Relaxed structures from a DFT study of a Ga vacancy near the interface of pseudomorphic In0.5Ga0.5As on InP(001)

They can include metastable forms and reference structures, such as a clean host or a free molecule. Learned potentials proposed many of the starting structures, and made any amorphous part.

A periodic cell (As56Ga23In72P40, net moment 1 μB), relaxed in r2SCAN:
191
Lattice="11.8138 0 0 0 11.8138 0 0 0 35.5036" pbc="T T T"
As 4.38 1.573 0.77
As 10.287 1.573 0.77
As 1.539 4.341 0.771
As 7.446 4.339 0.77
As 4.38 7.48 0.77
As 10.287 7.48 0.77
As 1.538 10.247 0.769
As 7.445 10.246 0.77
Ga 2.955 2.951 2.246
Ga 8.862 2.95 2.246
In 0 5.904 2.211
In 5.907 5.903 2.209
Ga 2.954 8.858 2.245
Ga 8.861 8.857 2.245
In 0 11.811 2.21
In 5.907 11.81 2.21
As 1.603 1.454 3.695
As 7.511 1.451 3.696
As 4.307 4.442 3.697
As 10.214 4.44 3.698
As 1.604 7.361 3.697
As 7.51 7.359 3.695
As 4.306 10.348 3.697
As 10.212 10.349 3.696
In 5.905 2.941 5.147
In 5.902 8.846 5.149
In 11.809 8.85 5.148
In 11.812 2.94 5.151
Ga 2.952 5.896 5.177
Ga 8.858 5.895 5.175
Ga 2.95 11.804 5.176
Ga 8.858 11.801 5.178
As 4.316 1.464 6.631
As 10.225 1.459 6.636
As 1.588 4.415 6.633
As 7.495 4.412 6.631
As 4.316 7.369 6.636
As 10.223 7.37 6.631
As 1.583 10.324 6.631
As 7.492 10.318 6.633
Ga 2.951 2.936 8.093
Ga 8.858 2.933 8.093
In 5.901 5.881 8.11
In 11.807 5.888 8.108
Ga 2.941 8.842 8.089
Ga 8.852 8.836 8.093
In 5.898 11.792 8.107
In 11.807 11.791 8.118
As 1.591 1.468 9.57
As 7.497 1.459 9.566
As 4.307 4.398 9.576
As 10.217 4.399 9.571
As 1.588 7.37 9.57
As 7.502 7.355 9.573
As 4.294 10.311 9.565
As 10.21 10.296 9.574
Ga 2.942 5.883 11.029
Ga 8.858 5.868 11.04
In 5.882 8.82 11.024
Ga 2.939 11.793 11.032
Ga 8.852 11.787 11.021
In 0.004 2.94 11.053
In 5.9 2.918 11.051
In 11.794 8.816 11.057
As 4.301 1.44 12.517
As 10.222 1.434 12.491
As 1.588 4.431 12.523
As 7.495 4.396 12.52
As 4.305 7.34 12.506
As 10.228 7.307 12.537
As 1.563 10.325 12.502
As 7.471 10.31 12.479
Ga 2.921 8.826 13.934
Ga 8.796 8.79 13.91
In 0.01 0.011 14.005
Ga 2.939 2.936 13.972
Ga 8.894 2.922 13.958
In 5.892 5.864 13.995
In 5.853 11.725 13.981
In 11.805 5.835 14.074
As 7.488 1.419 15.405
As 7.503 7.344 15.441
As 4.248 10.269 15.444
As 10.16 10.271 15.383
As 1.559 1.524 15.472
As 10.242 4.279 15.521
As 4.324 4.366 15.461
As 1.577 7.417 15.457
As 9.012 0.087 16.886
Ga 8.873 5.83 16.874
Ga 2.957 5.901 16.878
In 5.886 8.819 16.886
Ga 2.893 11.807 16.86
In 5.947 2.927 16.985
In 11.806 8.897 16.977
In 11.676 2.705 17.195
As 7.464 10.454 18.232
As 4.336 1.375 18.338
As 1.517 4.509 18.308
As 10.269 7.271 18.335
As 7.616 4.365 18.419
As 4.367 7.296 18.373
As 1.359 10.632 18.399
In 11.491 0.524 19.791
In 5.949 0.057 19.911
In 9.239 2.698 19.895
In 2.96 3.009 19.9
In 0.042 5.921 19.94
In 5.996 5.87 19.923
In 8.915 8.92 19.871
In 2.89 8.969 19.865
P 7.405 7.455 21.348
P 4.463 10.354 21.343
P 10.382 10.458 21.286
P 7.435 1.528 21.359
P 1.462 1.556 21.37
P 4.47 4.445 21.384
P 10.387 4.447 21.409
P 1.484 7.46 21.375
In 2.958 0.04 22.8
In 8.863 0.003 22.838
In 2.978 5.957 22.832
In 8.88 5.954 22.827
In 0.001 8.958 22.819
In 0.052 3.016 22.912
In 5.947 2.982 22.863
In 5.914 8.887 22.859
P 4.442 1.5 24.309
P 10.347 1.5 24.319
P 7.415 4.476 24.324
P 4.446 7.414 24.334
P 10.356 7.446 24.301
P 1.499 10.389 24.314
P 7.392 10.361 24.334
P 1.525 4.498 24.357
In 0.013 0.038 25.802
In 5.913 0.031 25.802
In 2.985 2.984 25.811
In 8.884 2.982 25.802
In 5.926 5.934 25.809
In 0.013 5.968 25.799
In 2.962 8.899 25.801
In 8.875 8.888 25.81
P 1.494 1.507 27.282
P 7.396 1.506 27.279
P 4.455 4.459 27.293
P 10.358 4.47 27.274
P 1.491 7.423 27.29
P 7.4 7.409 27.289
P 4.443 10.367 27.285
P 10.355 10.368 27.283
In 2.963 0.026 28.767
In 8.871 0.026 28.761
In 0.013 2.985 28.756
In 5.925 2.975 28.768
In 2.965 5.933 28.764
In 8.874 5.928 28.767
In 0.01 8.891 28.769
In 5.917 8.885 28.762
P 4.438 1.506 30.245
P 10.345 1.51 30.238
P 1.495 4.445 30.243
P 7.405 4.443 30.247
P 4.437 7.414 30.244
P 10.344 7.413 30.245
P 1.494 10.354 30.248
P 7.402 10.351 30.241
In 0.006 0.021 31.703
In 5.915 0.015 31.703
In 2.962 2.97 31.743
In 8.872 2.968 31.745
In 0.009 5.923 31.704
In 5.915 5.923 31.703
In 2.962 8.877 31.745
In 8.867 8.877 31.743
P 1.48 1.468 33.206
P 7.387 1.466 33.205
P 4.446 4.467 33.206
P 10.354 4.467 33.207
P 1.48 7.373 33.206
P 7.387 7.373 33.205
P 4.446 10.373 33.206
P 10.352 10.375 33.205
In 2.957 0.008 34.714
In 8.864 0.007 34.714
In 0.005 2.961 34.663
In 5.912 2.96 34.661
In 2.958 5.914 34.714
In 8.865 5.914 34.714
In 0.004 8.868 34.661
In 5.911 8.867 34.661

A periodic cell (As56Ga23In72P40, charge -1), relaxed in r2SCAN:
191
Lattice="11.8138 0 0 0 11.8138 0 0 0 35.5036" pbc="T T T"
As 4.368 1.566 0.767
As 10.278 1.567 0.769
As 1.527 4.333 0.767
As 7.436 4.335 0.77
As 4.372 7.474 0.769
As 10.277 7.471 0.767
As 1.53 10.242 0.77
As 7.435 10.239 0.769
In -0.001 0 2.213
In 5.905 0 2.211
Ga 2.951 2.952 2.245
Ga 8.859 2.953 2.247
In 5.908 5.909 2.214
In 11.813 5.905 2.212
Ga 2.955 8.861 2.247
Ga 8.86 8.858 2.244
As 1.601 1.461 3.693
As 7.508 1.461 3.69
As 4.304 4.447 3.688
As 10.212 4.446 3.693
As 1.603 7.368 3.689
As 7.511 7.369 3.694
As 4.307 10.355 3.693
As 10.211 10.352 3.69
In 5.908 2.958 5.148
In 0.005 8.863 5.149
Ga 2.956 0.004 5.176
Ga 8.861 0.001 5.17
In 0.002 2.956 5.154
Ga 2.957 5.911 5.171
Ga 8.864 5.909 5.177
In 5.916 8.869 5.153
As 4.321 1.483 6.625
As 10.226 1.471 6.621
As 1.593 4.438 6.623
As 7.497 4.434 6.624
As 4.325 7.389 6.619
As 10.233 7.387 6.624
As 1.593 10.341 6.625
As 7.502 10.348 6.631
In 0.003 0.001 8.111
In 5.911 0.015 8.116
Ga 8.861 2.949 8.083
Ga 2.957 2.962 8.089
In 0.009 5.915 8.112
In 5.915 5.919 8.107
Ga 2.967 8.869 8.086
Ga 8.877 8.871 8.09
As 10.226 4.41 9.541
As 7.514 7.41 9.549
As 1.597 1.495 9.553
As 7.507 1.498 9.57
As 4.315 4.436 9.556
As 1.614 7.402 9.556
As 4.317 10.338 9.561
As 10.235 10.327 9.573
Ga 2.953 0.014 11.021
Ga 8.864 0 11.036
In 11.805 2.943 11.049
Ga 2.969 5.924 11.029
Ga 8.875 5.907 10.985
In 5.939 8.895 11.049
In 5.915 2.986 11.051
In 0.044 8.873 11.06
As 4.325 1.472 12.478
As 10.22 1.467 12.501
As 1.589 4.45 12.483
As 7.505 4.502 12.483
As 10.254 7.338 12.453
As 4.343 7.395 12.488
As 1.608 10.389 12.523
As 7.521 10.357 12.515
Ga 8.745 2.9 13.922
Ga 2.97 2.971 13.914
Ga 3.005 8.894 13.946
Ga 9.001 8.888 13.925
In 5.997 0.122 14.011
In 0.023 5.923 14.001
In 5.926 5.957 14.017
In 11.696 11.716 14.043
As 1.614 1.436 15.377
As 4.312 4.425 15.415
As 10.141 4.407 15.409
As 1.639 7.444 15.418
As 7.586 7.453 15.417
As 4.371 10.382 15.418
As 7.649 1.441 15.502
As 10.055 10.368 15.518
In 0.253 3.222 16.655
In 5.983 2.936 16.797
Ga 3.068 6.02 16.838
In 11.778 8.931 16.805
Ga 8.858 5.937 16.924
In 6.152 9.097 16.885
Ga 2.984 11.811 16.908
As 9.555 0.711 18.11
As 4.431 1.401 18.321
As 7.462 4.484 18.343
As 10.302 7.337 18.338
As 4.516 7.443 18.294
As 1.481 10.468 18.33
As 1.632 4.617 18.357
As 7.751 10.716 18.503
In 11.549 0.014 19.81
In 8.837 2.712 19.785
In 2.928 8.877 19.841
In 2.955 2.904 19.877
In 5.909 5.897 19.9
In 11.768 5.894 19.936
In 5.915 0.022 20.008
In 8.896 8.86 19.975
P 1.367 1.451 21.285
P 10.292 4.305 21.297
P 4.417 4.408 21.37
P 1.47 7.39 21.368
P 7.361 7.383 21.395
P 4.411 10.3 21.385
P 7.336 1.517 21.491
P 10.368 10.286 21.485
In 11.796 2.933 22.834
In 8.856 5.84 22.793
In 2.938 5.895 22.832
In 2.884 11.812 22.783
In 5.857 2.981 22.922
In 0.028 8.818 22.918
In 5.886 8.845 22.881
In 8.84 11.793 22.875
P 4.362 1.452 24.323
P 10.328 1.466 24.345
P 1.457 4.415 24.32
P 10.315 7.321 24.323
P 4.407 7.36 24.345
P 7.379 4.439 24.358
P 1.486 10.338 24.356
P 7.362 10.32 24.358
In 2.919 2.939 25.811
In 8.85 2.94 25.816
In 5.896 5.906 25.825
In 11.797 5.876 25.811
In 8.85 8.824 25.799
In 2.951 8.852 25.824
In 5.867 11.807 25.799
In 11.8 11.804 25.816
P 1.456 1.464 27.306
P 7.357 1.462 27.284
P 4.412 4.416 27.288
P 10.325 4.413 27.306
P 1.459 7.366 27.288
P 7.373 7.374 27.308
P 4.42 10.329 27.308
P 10.322 10.314 27.284
In 5.891 2.943 28.764
In 11.799 2.94 28.781
In 2.94 5.895 28.767
In 8.85 5.894 28.778
In 11.802 8.846 28.764
In 5.901 8.855 28.778
In 2.939 11.805 28.778
In 8.842 11.797 28.756
P 10.312 1.466 30.247
P 4.413 7.381 30.248
P 4.415 1.477 30.253
P 1.472 4.413 30.253
P 7.374 4.409 30.25
P 10.322 7.383 30.253
P 1.468 10.316 30.25
P 7.382 10.323 30.256
In 8.848 2.942 31.747
In 5.897 5.899 31.706
In 11.807 5.9 31.71
In 2.944 8.851 31.747
In 5.899 11.809 31.71
In 11.801 11.803 31.706
In 2.946 2.947 31.75
In 8.855 8.854 31.751
P 1.46 1.445 33.205
P 7.369 1.447 33.213
P 4.429 4.448 33.21
P 10.334 4.444 33.205
P 1.464 7.353 33.21
P 7.37 7.353 33.206
P 4.428 10.353 33.206
P 10.336 10.353 33.212
In 11.808 2.949 34.662
In 5.902 2.951 34.667
In 2.949 5.903 34.719
In 8.855 5.901 34.714
In 5.902 8.857 34.662
In 11.811 8.856 34.667
In 2.947 11.81 34.714
In 8.856 11.81 34.719

A periodic cell (As56Ga23In72P40, charge -3), relaxed in r2SCAN:
191
Lattice="11.8138 0 0 0 11.8138 0 0 0 35.5036" pbc="T T T"
As 4.371 1.573 0.762
As 10.279 1.573 0.763
As 1.529 4.342 0.763
As 7.436 4.343 0.762
As 4.372 7.48 0.763
As 10.279 7.479 0.762
As 1.53 10.249 0.762
As 7.437 10.249 0.763
In 5.903 0.004 2.215
In 11.81 0.003 2.215
Ga 2.949 2.956 2.245
Ga 8.856 2.958 2.244
In 5.904 5.911 2.215
In 11.809 5.91 2.215
Ga 2.951 8.865 2.245
Ga 8.857 8.863 2.244
As 1.598 1.466 3.689
As 7.504 1.468 3.687
As 4.301 4.447 3.687
As 10.207 4.448 3.689
As 1.598 7.373 3.687
As 7.506 7.373 3.689
As 4.301 10.355 3.689
As 10.209 10.353 3.687
Ga 2.949 0.003 5.182
Ga 8.855 0.003 5.175
In 5.901 2.957 5.162
In 11.807 2.955 5.162
Ga 2.949 5.91 5.177
Ga 8.856 5.91 5.182
In 5.905 8.865 5.162
In 11.811 8.863 5.162
As 4.313 1.476 6.627
As 10.219 1.47 6.623
As 1.582 4.438 6.621
As 7.489 4.437 6.626
As 4.315 7.382 6.621
As 10.222 7.383 6.626
As 1.585 10.344 6.627
As 7.491 10.351 6.623
In 5.903 0.006 8.133
In 11.807 -0.001 8.133
Ga 8.85 2.946 8.099
Ga 2.942 2.957 8.101
In 5.902 5.912 8.129
In 11.808 5.907 8.13
Ga 2.954 8.863 8.101
Ga 8.86 8.873 8.099
As 1.587 1.495 9.564
As 7.496 1.493 9.573
As 4.302 4.419 9.56
As 10.213 4.404 9.551
As 1.595 7.4 9.56
As 7.496 7.415 9.551
As 4.309 10.325 9.564
As 10.214 10.326 9.573
Ga 2.948 0.003 11.043
Ga 2.949 5.91 11.042
Ga 8.854 5.91 11.006
Ga 8.856 0.003 11.066
In 11.787 2.933 11.084
In 5.889 2.957 11.081
In 0.007 8.862 11.081
In 5.923 8.887 11.084
As 4.314 1.441 12.511
As 10.203 1.461 12.531
As 1.58 4.444 12.494
As 7.481 4.486 12.471
As 10.229 7.332 12.471
As 4.318 7.375 12.494
As 1.582 10.377 12.511
As 7.509 10.358 12.531
Ga 2.926 2.933 13.953
Ga 8.744 2.943 13.971
In 5.907 5.926 14.029
In 11.805 5.894 14.028
Ga 2.972 8.887 13.953
Ga 8.967 8.876 13.97
In 5.989 0.093 14.082
In 11.724 11.726 14.082
As 1.549 1.502 15.428
As 4.29 4.392 15.419
As 10.199 4.372 15.424
As 1.607 7.429 15.419
As 7.514 7.447 15.424
As 4.35 10.317 15.428
As 7.669 1.435 15.53
As 10.042 10.384 15.53
Ga 2.951 0.004 16.836
In 5.97 2.905 16.822
Ga 2.949 5.91 16.844
Ga 8.858 5.911 16.841
In 11.745 8.918 16.822
In 11.703 2.856 17.017
In 6.011 8.964 17.019
As 10.064 1.189 18.192
As 7.651 10.632 18.191
As 4.397 1.373 18.313
As 1.518 4.513 18.302
As 7.452 4.51 18.324
As 4.381 7.307 18.303
As 10.264 7.313 18.324
As 1.505 10.45 18.314
In 11.738 0.104 19.845
In 2.963 2.945 19.837
In 8.942 2.888 19.802
In 2.94 8.878 19.837
In 8.776 8.935 19.801
In 5.979 11.721 19.844
In 5.916 5.909 19.895
In 11.801 5.914 19.895
P 10.348 10.321 21.35
P 1.474 1.501 21.369
P 7.371 1.502 21.35
P 4.436 4.41 21.369
P 10.335 4.411 21.373
P 1.468 7.412 21.369
P 7.382 7.412 21.373
P 4.431 10.323 21.368
In 2.952 0.004 22.803
In 8.859 0.004 22.776
In 5.917 2.944 22.835
In 0.005 2.961 22.84
In 2.952 5.911 22.803
In 8.859 5.911 22.806
In 5.9 8.862 22.839
In 11.801 8.878 22.835
P 4.425 1.474 24.329
P 10.329 1.472 24.319
P 1.483 4.444 24.331
P 7.386 4.439 24.328
P 4.422 7.379 24.331
P 10.332 7.383 24.328
P 1.48 10.348 24.329
P 7.389 10.351 24.319
In 5.909 0.003 25.782
In 11.809 0.006 25.782
In 2.954 2.957 25.787
In 8.862 2.955 25.781
In 5.906 5.909 25.787
In 11.812 5.914 25.788
In 2.95 8.866 25.787
In 8.857 8.868 25.781
P 1.473 1.481 27.284
P 7.383 1.48 27.284
P 4.431 4.435 27.288
P 10.337 4.434 27.284
P 1.474 7.388 27.288
P 7.381 7.389 27.284
P 4.432 10.342 27.284
P 10.335 10.343 27.284
In 2.952 0.004 28.75
In 5.907 2.956 28.75
In 11.812 2.958 28.75
In 8.859 5.911 28.75
In 5.906 8.865 28.75
In 11.811 8.866 28.75
In 8.859 0.004 28.752
In 2.952 5.911 28.753
P 4.423 1.488 30.242
P 10.33 1.489 30.243
P 1.48 4.426 30.243
P 7.388 4.427 30.242
P 4.424 7.396 30.243
P 10.33 7.396 30.242
P 1.481 10.334 30.242
P 7.388 10.333 30.243
In 5.905 0.004 31.696
In 11.812 0.004 31.696
In 2.952 2.957 31.735
In 8.859 2.958 31.736
In 5.906 5.911 31.695
In 11.812 5.911 31.695
In 2.952 8.865 31.735
In 8.859 8.864 31.736
P 1.469 1.458 33.201
P 7.375 1.458 33.201
P 4.435 4.457 33.201
P 10.342 4.458 33.201
P 1.469 7.365 33.201
P 7.376 7.365 33.201
P 4.434 10.364 33.201
P 10.342 10.364 33.201
In 2.951 0.004 34.71
In 8.858 0.004 34.71
In 5.904 2.957 34.659
In 11.812 2.957 34.659
In 2.951 5.911 34.71
In 8.858 5.911 34.71
In 5.905 8.864 34.659
In 11.812 8.864 34.659

A periodic cell (As56Ga23In72P40, charge -2, net moment 1 μB), relaxed in r2SCAN:
191
Lattice="11.8138 0 0 0 11.8138 0 0 0 35.5036" pbc="T T T"
As 4.371 1.572 0.763
As 10.278 1.573 0.763
As 1.53 4.341 0.763
As 7.437 4.341 0.762
As 4.372 7.479 0.763
As 10.279 7.479 0.762
As 1.53 10.248 0.763
As 7.437 10.248 0.763
In 5.904 0.003 2.21
In 11.811 0.003 2.209
Ga 2.95 2.956 2.242
Ga 8.857 2.957 2.242
In 5.905 5.91 2.21
In 11.81 5.909 2.21
Ga 2.951 8.864 2.242
Ga 8.858 8.863 2.242
As 1.599 1.464 3.688
As 7.506 1.465 3.686
As 4.302 4.448 3.686
As 10.208 4.448 3.688
As 1.599 7.371 3.686
As 7.507 7.371 3.688
As 4.302 10.356 3.688
As 10.209 10.355 3.686
Ga 2.951 0.003 5.175
Ga 8.858 0.003 5.171
In 5.904 2.956 5.152
In 11.809 2.955 5.153
Ga 2.951 5.91 5.171
Ga 8.858 5.91 5.176
In 5.906 8.864 5.153
In 11.812 8.863 5.152
As 4.316 1.477 6.623
As 10.222 1.473 6.621
As 1.586 4.436 6.619
As 7.492 4.434 6.622
As 4.316 7.383 6.619
As 10.223 7.385 6.622
As 1.585 10.341 6.623
As 7.494 10.346 6.621
In 5.905 0.005 8.119
In 11.81 0 8.12
Ga 2.948 2.956 8.091
Ga 8.855 2.95 8.091
In 5.904 5.91 8.115
In 11.812 5.909 8.114
Ga 2.953 8.862 8.091
Ga 8.861 8.869 8.092
As 10.218 4.412 9.549
As 7.498 7.405 9.55
As 1.593 1.492 9.558
As 7.498 1.491 9.565
As 4.306 4.422 9.558
As 1.596 7.397 9.557
As 4.309 10.326 9.557
As 10.217 10.328 9.566
Ga 2.951 0.002 11.031
Ga 8.857 0.003 11.044
Ga 2.951 5.909 11.033
Ga 8.858 5.908 11.006
In 11.804 2.946 11.061
In 5.896 2.956 11.063
In 0.006 8.862 11.063
In 5.912 8.873 11.06
As 4.315 1.451 12.503
As 10.219 1.464 12.504
As 1.587 4.447 12.496
As 7.484 4.476 12.477
As 10.232 7.342 12.476
As 4.317 7.371 12.496
As 1.588 10.368 12.503
As 7.499 10.352 12.503
Ga 8.801 2.949 13.947
Ga 8.923 8.873 13.948
In 5.959 0.048 14.046
Ga 2.934 2.935 13.954
In 5.913 5.926 14.022
In 11.805 5.894 14.021
Ga 2.968 8.882 13.952
In 11.754 11.762 14.049
As 1.556 1.514 15.432
As 4.309 4.388 15.423
As 10.209 4.375 15.428
As 1.593 7.432 15.423
As 7.506 7.449 15.426
As 4.342 10.306 15.434
As 7.615 1.46 15.467
As 10.082 10.374 15.475
Ga 2.95 0.004 16.829
Ga 8.857 5.913 16.831
In 5.963 2.909 16.898
Ga 2.951 5.912 16.868
In 11.745 8.919 16.884
In 11.709 2.862 17.026
In 6.007 8.961 17.027
As 10.06 1.192 18.173
As 7.653 10.635 18.173
As 4.389 1.357 18.328
As 1.519 4.514 18.311
As 7.467 4.518 18.336
As 4.381 7.31 18.311
As 10.248 7.309 18.333
As 1.509 10.464 18.324
In 8.954 2.882 19.819
In 8.76 8.943 19.817
In 11.724 0.108 19.858
In 2.959 2.946 19.859
In 5.911 5.908 19.914
In 11.802 5.917 19.913
In 2.94 8.878 19.858
In 5.99 11.713 19.86
P 1.464 1.5 21.371
P 7.374 1.501 21.351
P 4.435 4.409 21.376
P 10.336 4.413 21.378
P 1.465 7.415 21.375
P 7.378 7.413 21.377
P 4.433 10.324 21.372
P 10.34 10.323 21.35
In 2.949 0.006 22.813
In 8.857 0.005 22.794
In 5.918 2.942 22.847
In 2.95 5.912 22.818
In 8.857 5.913 22.818
In 11.796 8.882 22.846
In 0.003 2.963 22.855
In 5.896 8.861 22.855
P 4.422 1.474 24.329
P 10.328 1.473 24.324
P 1.482 4.445 24.336
P 7.385 4.439 24.33
P 4.419 7.378 24.336
P 10.33 7.385 24.33
P 1.478 10.349 24.329
P 7.386 10.351 24.323
In 5.906 0.003 25.791
In 11.808 0.007 25.792
In 2.954 2.957 25.796
In 8.86 2.955 25.791
In 5.905 5.908 25.797
In 11.809 5.916 25.796
In 2.947 8.866 25.796
In 8.854 8.868 25.791
P 1.472 1.481 27.286
P 7.38 1.48 27.286
P 4.429 4.434 27.29
P 10.335 4.435 27.286
P 1.472 7.389 27.29
P 7.379 7.388 27.286
P 4.429 10.342 27.286
P 10.334 10.343 27.286
In 2.95 0.004 28.756
In 8.857 0.005 28.757
In 5.906 2.956 28.756
In 11.811 2.958 28.755
In 2.95 5.911 28.758
In 8.857 5.911 28.756
In 5.904 8.864 28.755
In 11.809 8.867 28.756
P 4.422 1.488 30.243
P 10.329 1.489 30.243
P 1.479 4.426 30.244
P 7.387 4.426 30.243
P 4.422 7.396 30.244
P 10.328 7.396 30.243
P 1.479 10.334 30.243
P 7.386 10.333 30.243
In 5.904 0.003 31.698
In 11.811 0.004 31.698
In 2.951 2.957 31.738
In 8.858 2.958 31.738
In 5.904 5.91 31.698
In 11.811 5.911 31.698
In 2.95 8.865 31.738
In 8.857 8.864 31.738
P 1.468 1.457 33.202
P 7.375 1.457 33.202
P 4.434 4.457 33.202
P 10.341 4.457 33.202
P 1.468 7.364 33.202
P 7.374 7.364 33.202
P 4.434 10.364 33.202
P 10.341 10.364 33.202
In 2.95 0.003 34.71
In 8.857 0.004 34.71
In 5.904 2.957 34.658
In 11.811 2.957 34.658
In 2.951 5.91 34.71
In 8.857 5.91 34.709
In 5.904 8.864 34.658
In 11.811 8.864 34.658

A periodic cell (As56Ga23In72P40, charge -2, net moment 1 μB), relaxed in r2SCAN:
191
Lattice="11.8138 0 0 0 11.8138 0 0 0 35.5036" pbc="T T T"
As 4.369 1.567 0.762
As 10.277 1.569 0.767
As 1.526 4.337 0.765
As 7.434 4.338 0.765
As 4.369 7.475 0.767
As 10.275 7.473 0.762
As 1.527 10.245 0.764
As 7.433 10.244 0.764
In 5.902 0.003 2.208
In 11.811 0.003 2.212
Ga 2.95 2.955 2.24
Ga 8.856 2.958 2.243
In 5.904 5.909 2.213
In 11.809 5.91 2.209
Ga 2.948 8.865 2.244
Ga 8.856 8.861 2.24
As 1.596 1.468 3.693
As 7.5 1.468 3.688
As 4.296 4.451 3.69
As 10.204 4.455 3.693
As 1.593 7.375 3.69
As 7.501 7.376 3.693
As 4.295 10.362 3.691
As 10.203 10.356 3.688
Ga 2.947 0.011 5.178
Ga 8.854 0.01 5.168
In 5.902 2.965 5.152
In 11.808 2.964 5.153
Ga 2.948 5.919 5.171
Ga 8.853 5.919 5.178
In 5.898 8.872 5.154
In 11.807 8.871 5.153
As 4.311 1.49 6.629
As 10.214 1.486 6.62
As 7.484 4.447 6.628
As 1.577 4.451 6.625
As 4.306 7.395 6.625
As 10.214 7.399 6.63
As 1.577 10.352 6.629
As 7.479 10.361 6.624
In 5.901 0.023 8.127
In 11.804 0.021 8.112
Ga 2.948 2.978 8.089
Ga 8.857 2.971 8.09
In 5.9 5.93 8.114
In 11.806 5.928 8.12
Ga 2.946 8.878 8.095
Ga 8.842 8.885 8.09
As 1.586 1.514 9.555
As 7.492 1.522 9.576
As 4.302 4.445 9.565
As 10.203 4.442 9.565
As 1.583 7.42 9.573
As 7.487 7.422 9.566
As 4.3 10.344 9.568
As 10.194 10.358 9.559
Ga 2.944 0.031 11.023
Ga 8.844 0.029 11.039
In 0 2.987 11.045
Ga 2.949 5.935 11.035
Ga 8.851 5.938 11.032
In 11.785 8.893 11.049
In 5.907 3.002 11.072
In 5.892 8.882 11.068
As 4.315 1.49 12.494
As 10.221 1.502 12.5
As 1.58 4.479 12.506
As 7.47 4.52 12.532
As 4.301 7.387 12.52
As 10.208 7.396 12.509
As 1.557 10.393 12.483
As 7.486 10.381 12.51
Ga 2.964 2.991 13.94
Ga 8.88 3.032 13.93
Ga 2.921 8.902 13.937
In 0.014 0.064 14.012
In 11.811 5.951 14.015
Ga 8.824 8.864 13.969
In 5.864 11.812 14.018
In 5.909 6.001 14.096
As 1.621 1.558 15.447
As 7.505 1.567 15.39
As 4.29 10.28 15.426
As 10.21 10.346 15.416
As 4.306 4.412 15.451
As 10.191 4.478 15.458
As 1.582 7.45 15.453
As 7.437 7.572 15.548
Ga 3.016 0.025 16.842
In 11.812 3.004 16.922
Ga 2.967 5.943 16.888
Ga 8.825 6.019 16.887
As 8.697 11.766 16.903
In 5.884 2.937 16.976
In 11.778 8.884 16.975
In 6.074 9.307 17.21
As 10.254 1.379 18.288
As 7.452 4.545 18.341
As 4.433 7.356 18.257
As 1.577 10.445 18.33
As 4.57 1.166 18.405
As 1.549 4.533 18.372
As 10.108 7.472 18.441
In 6.368 11.164 19.673
In 3.055 2.86 19.841
In 8.814 2.914 19.901
In 5.882 5.946 19.913
In 11.741 5.962 19.917
In 2.987 8.815 19.876
In 11.81 11.786 19.917
In 8.568 9.203 19.973
P 7.331 1.347 21.264
P 4.501 10.277 21.329
P 1.495 1.481 21.352
P 4.461 4.378 21.364
P 10.342 4.382 21.368
P 1.473 7.38 21.38
P 7.384 7.377 21.41
P 10.39 10.316 21.433
In 8.877 0.029 22.813
In 0.026 2.938 22.848
In 5.953 2.873 22.792
In 2.962 5.864 22.813
In 8.867 5.878 22.832
In 3.015 11.782 22.768
In 0.04 8.845 22.89
In 5.883 8.811 22.878
P 4.447 1.447 24.311
P 10.356 1.468 24.337
P 1.492 4.414 24.336
P 7.394 4.381 24.314
P 10.345 7.355 24.335
P 1.538 10.338 24.328
P 7.402 10.327 24.309
P 4.415 7.329 24.352
In 2.975 2.923 25.786
In 8.874 2.936 25.804
In 0.009 5.889 25.804
In 5.92 5.859 25.789
In 2.969 8.838 25.812
In 8.864 8.849 25.786
In 0.026 11.793 25.785
In 5.925 11.788 25.782
P 1.49 1.458 27.285
P 7.391 1.454 27.285
P 4.438 4.401 27.29
P 10.347 4.415 27.294
P 1.481 7.365 27.295
P 7.389 7.359 27.273
P 4.451 10.321 27.289
P 10.352 10.32 27.276
In 0.013 2.935 28.756
In 5.917 2.93 28.758
In 2.964 5.886 28.758
In 8.866 5.896 28.758
In 0.003 8.846 28.757
In 5.922 8.838 28.753
In 2.966 11.795 28.757
In 8.873 11.794 28.752
P 4.43 1.468 30.247
P 10.338 1.47 30.24
P 1.488 4.408 30.245
P 7.393 4.409 30.242
P 4.432 7.377 30.241
P 10.334 7.38 30.246
P 1.487 10.316 30.242
P 7.399 10.314 30.242
In 2.959 2.941 31.74
In 8.865 2.94 31.734
In 0.004 5.895 31.698
In 5.911 5.894 31.698
In 2.958 8.847 31.734
In 8.864 8.849 31.742
In 0.004 11.802 31.698
In 5.914 11.798 31.698
P 1.47 1.445 33.203
P 7.379 1.445 33.201
P 4.436 4.446 33.204
P 10.342 4.443 33.2
P 1.472 7.352 33.202
P 7.376 7.351 33.203
P 4.436 10.349 33.2
P 10.344 10.353 33.204
In 0 2.947 34.658
In 5.908 2.946 34.658
In 2.953 5.901 34.711
In 8.861 5.899 34.708
In 0.001 8.853 34.658
In 5.906 8.853 34.659
In 2.955 11.806 34.707
In 8.861 11.809 34.712
